First-principles data

Q: What does r²SCAN+rVV10 give for the trigonal Mg<sub>3</sub>Sb<sub>2</sub>(0001)/orthorhombic Sr<sub>2</sub>Nb<sub>2</sub>O<sub>7</sub>(010) interface?
A: The work per unit area to separate the interface into two free surfaces is 1.03 J m-2, the minimum atom–atom distance between film and substrate is 1.98 Å and the interface dipole potential is -0.0818 eV.

Q: What does r²SCAN+rVV10 give for the cubic Ca(111)/monoclinic MoTe<sub>2</sub>(001) interface?
A: The work per unit area to separate the interface into two free surfaces is 1.34 J m-2, the minimum atom–atom distance between film and substrate is 3.05 Å and the contact potential difference V<sub>CPD</sub> is -1.58 eV.

Q: What does r²SCAN+rVV10 give for the cubic Ti<sub>3</sub>AlN(100)/hexagonal BN(0001) interface, fit 2 (remark: this method failed a lab check: work of separation)?
A: The work per unit area to separate the interface into two free surfaces is 0.410 J m-2.

Task: estimate the r²SCAN+rVV10 result for the tetragonal AgLaOS(001)/tetragonal AgGaS<sub>2</sub>(101) interface.
Answer: work per unit area to separate the interface into two free surfaces 1.19 J m-2, minimum atom–atom distance between film and substrate 2.35 Å and interface dipole potential -1.01 eV

Task: estimate the r²SCAN+rVV10 result for P63mc AlN(10-10) on P-3m1 MgAl2C2(10-11).
Answer: work per unit area to separate the interface into two free surfaces 1.48 J m-2, minimum atom–atom distance between film and substrate 1.93 Å and interface dipole potential 0.0280 eV

Task: estimate the r²SCAN+rVV10 result for the rhombohedral Mo<sub>3</sub>Te<sub>4</sub>(10-11)/cubic KCl(100) interface (remark: this method failed a lab check: work of separation).
Answer: work per unit area to separate the interface into two free surfaces 0.267 J m-2

Q: What does r²SCAN+rVV10 give for Fm-3m LiI(100) on I-42d CuInTe2(110)?
A: The work per unit area to separate the interface into two free surfaces is 0.276 J m-2, the minimum atom–atom distance between film and substrate is 2.92 Å and the interface dipole potential is -0.595 eV.

Task: estimate the r²SCAN+rVV10 result for the cubic Co<sub>2</sub>MnSi(211)/trigonal MgBr<sub>2</sub>(0001) interface, fit 2 (remark: this method failed a lab check: work of separation).
Answer: work per unit area to separate the interface into two free surfaces 0.317 J m-2

Task: estimate the r²SCAN+rVV10 result for the cubic CuCl(100)/orthorhombic CdP<sub>2</sub>(100) interface.
Answer: work per unit area to separate the interface into two free surfaces 0.810 J m-2, minimum atom–atom distance between film and substrate 2.19 Å and interface dipole potential 1.53 eV

Task: estimate the r²SCAN+rVV10 result for the cubic KCl(100)/cubic InAs(110) interface, fit 2.
Answer: work per unit area to separate the interface into two free surfaces 0.198 J m-2, minimum atom–atom distance between film and substrate 2.75 Å and interface dipole potential -1.05 eV

Task: estimate the r²SCAN+rVV10 result for the tetragonal GeO<sub>2</sub>(100)/tetragonal BaWO<sub>4</sub>(101) interface.
Answer: work per unit area to separate the interface into two free surfaces 0.234 J m-2, minimum atom–atom distance between film and substrate 2.84 Å and interface dipole potential 0.135 eV

Q: What does r²SCAN+rVV10 give for the cubic CoSi<sub>2</sub>(110)/cubic TmTl(110) interface?
A: The work per unit area to separate the interface into two free surfaces is 3.05 J m-2, the minimum atom–atom distance between film and substrate is 2.84 Å and the contact potential difference V<sub>CPD</sub> is 1.21 eV.

Q: What does r²SCAN+rVV10 give for the cubic LuS(100)/orthorhombic AlGaN<sub>2</sub>(100) [wurtzite (11-20)] interface (remark: this method failed a lab check: work of separation)?
A: The work per unit area to separate the interface into two free surfaces is 2.33 J m-2.

Task: estimate the r²SCAN+rVV10 result for the tetragonal MnF<sub>2</sub>(100)/cubic SrTiO<sub>3</sub>(110) interface.
Answer: work per unit area to separate the interface into two free surfaces 1.59 J m-2, minimum atom–atom distance between film and substrate 1.92 Å and interface dipole potential 0.374 eV

Q: What does r²SCAN+rVV10 give for the rhombohedral PdCoO<sub>2</sub>(0001)/cubic K<sub>2</sub>Te(110) interface, fit 3 (remark: this method failed a lab check: work of separation)?
A: The work per unit area to separate the interface into two free surfaces is 1.51 J m-2.

Task: estimate the r²SCAN+rVV10 result for the trigonal TiTe<sub>2</sub>(0001)/W(110) [Im-3m] interface, fit 3.
Answer: work per unit area to separate the interface into two free surfaces 1.71 J m-2, minimum atom–atom distance between film and substrate 2.71 Å and contact potential difference V<sub>CPD</sub> -0.0142 eV